* (010) SrB2O4 surface (space group P21/c): band alignment in G0W0 (on r²SCAN's bands) ionisation energy by G0W0 at the most stable face 8.37 eV, electron affinity by G0W0 at the most stable face -1.25 eV
* (110) Sm3AlO6 surface (space group Cmc21): band alignment in G0W0 (on r²SCAN's bands) (remark: 4f levels left out) ionisation energy by G0W0 at the most stable face 6.49 eV, electron affinity by G0W0 at the most stable face -0.03 eV
* (110) Ba2BeS2F2 surface (space group Ibam): band alignment in G0W0 (on r²SCAN's bands) ionisation energy by G0W0 at the most stable face 4.96 eV, electron affinity by G0W0 at the most stable face -0.60 eV
* (001) Y3O3(OH)Se surface (space group C2): band alignment in G0W0 (on r²SCAN's bands) ionisation energy by G0W0 at the most stable face 3.42 eV, electron affinity by G0W0 -0.53 eV
* (100) Bi2Ti4O11 surface (space group C2/c): band alignment in G0W0 (on r²SCAN's bands) ionisation energy by G0W0 at the most stable face 7.15 eV, electron affinity by G0W0 3.33 eV
* (11-20) Ca4Ta2O9 surface (space group P3c1): G0W0@r²SCAN, with the vacuum from r²SCAN (remark: a learned potential puts a cut that couldn't be used 0.18 J/m² lower) ionisation energy by G0W0 at the most stable face 7.44 eV, electron affinity by G0W0 at the most stable face 1.12 eV
* (010) CaAlGeN3 surface (space group Cc): band alignment in G0W0 (on r²SCAN's bands) ionisation energy by G0W0 at the most stable face 6.38 eV, electron affinity by G0W0 at the most stable face 1.28 eV
* TlTcO4 (space group I41/a), (101) surface: band alignment in G0W0 (on r²SCAN's bands) ionisation energy by G0W0 at the most stable face 7.25 eV, electron affinity by G0W0 3.24 eV
* BeGeN2 (space group Pna21), (010) surface: G0W0@r²SCAN, with the vacuum from r²SCAN ionisation energy by G0W0 at the most stable face 7.57 eV, electron affinity by G0W0 at the most stable face 2.05 eV
* Lu2TiO5 (space group Cmcm), (110) surface: band alignment in G0W0 (on r²SCAN's bands) (remark: about 0.3 eV more on a face of like energy) ionisation energy by G0W0 at the most stable face 7.27 eV, electron affinity by G0W0 1.91 eV
* (101) Be(HCO3)2 surface (space group C2221): band alignment in G0W0 (on r²SCAN's bands) ionisation energy by G0W0 at the most stable face 10.47 eV, electron affinity by G0W0 at the most stable face 0.15 eV
* (10-10) K2Mo3S13 surface (space group P31m): band alignment in G0W0 (on r²SCAN's bands) (remark: a learned potential puts a cut that couldn't be used 0.07 J/m² lower) ionisation energy by G0W0 at the most stable face 5.93 eV, electron affinity by G0W0 3.16 eV
* β-Sr2SiO4 (space group P21/c), (001) surface: band alignment in G0W0 (on r²SCAN's bands) (remark: about 1.3 eV more on a face of like energy) ionisation energy by G0W0 at the most stable face 6.19 eV, electron affinity by G0W0 at the most stable face -1.40 eV
* (010) ScAl3O6 surface (space group Pna21): G0W0@r²SCAN, with the vacuum from r²SCAN (remark: a learned potential puts a cut that couldn't be used 0.37 J/m² lower) ionisation energy by G0W0 at the most stable face 10.42 eV, electron affinity by G0W0 at the most stable face 1.95 eV
* Li2ZnO2 (space group P63/mmc), (0001) surface: band alignment in G0W0 (on r²SCAN's bands) (remark: from the mean of two faces 2.1 eV apart; the crystal distorts in a learned potential) ionisation energy by G0W0 at the most stable face 6.36 eV, electron affinity by G0W0 at the most stable face 2.36 eV
* (0001) K2Hf(PO4)2 surface (space group P-3): band alignment in G0W0 (on r²SCAN's bands) ionisation energy by G0W0 at the most stable face 7.84 eV, electron affinity by G0W0 at the most stable face -0.41 eV
* (001) Lu5Bi3S12 surface (space group C2): band alignment in G0W0 (on r²SCAN's bands) ionisation energy by G0W0 at the most stable face 6.32 eV, electron affinity by G0W0 2.98 eV
* Sr4Hf3Si(BO3)8 (space group R-3), (01-12) surface: band alignment in G0W0 (on r²SCAN's bands) ionisation energy by G0W0 at the most stable face 8.83 eV, electron affinity by G0W0 at the most stable face 0.73 eV
* (01-12) Sc4Al2O9 surface (space group P-3c1): G0W0@r²SCAN, with the vacuum from r²SCAN ionisation energy by G0W0 at the most stable face 7.46 eV, electron affinity by G0W0 at the most stable face 0.24 eV
* (01-12) Na2(BH4)Cl surface (space group P-3m1): band alignment in G0W0 (on r²SCAN's bands) (remark: the crystal distorts in a learned potential) ionisation energy by G0W0 at the most stable face 8.97 eV, electron affinity by G0W0 at the most stable face 0.30 eV
* La2SiO5 (space group Cmc21), (310) surface: G0W0@r²SCAN, with the vacuum from r²SCAN ionisation energy by G0W0 at the most stable face 6.46 eV
* (100) CsMgScSe2S surface (space group P2/m): band alignment in G0W0 (on r²SCAN's bands) (remark: about 1.9 eV more on a face of like energy) ionisation energy by G0W0 at the most stable face 4.11 eV, electron affinity by G0W0 1.40 eV
* (10-12) Mg2CdO3 surface (space group P-3m1): band alignment in G0W0 (on r²SCAN's bands) ionisation energy by G0W0 at the most stable face 6.55 eV, electron affinity by G0W0 2.12 eV
* (0001) La4Nd2O9 surface (space group P-3m1): G0W0@r²SCAN, with the vacuum from r²SCAN (remark: about 0.4 eV less on a face of like energy; 4f levels left out) ionisation energy by G0W0 at the most stable face 6.72 eV, electron affinity by G0W0 at the most stable face 0.82 eV